DFT results

formula, theory, shortest bond from adsorbate Ti to surface N [Å], shortest bond from adsorbate Ti to surface Ti [Å], longest Ti-C bond length within the adsorbate [Å], longest C-C bond length within the adsorbate [Å]
Ti(C6H6) adsorbed on N/Ti-terminated TiN(100), rev-vdW-DF2, 1.90, 2.78, 2.38, 1.46